Calculated properties

When the Be–N complex (BeSi–NC) in 4H-SiC (4H polytype, charge 0, spin 1/2, on the hexagonal site of C and the hexagonal site of Si, about Cs symmetry, nucleus: Si with 4 C at 1.86 to 1.89 Å, 1.86 Å from the atom with the most spin) is calculated with HSE06 (remark: the isotropic part lacks core polarization), the isotropic ²⁹Si hyperfine coupling a is 24.2 MHz and the axial ²⁹Si hyperfine coupling b (A∥ = a + 2b) is 0.38 MHz.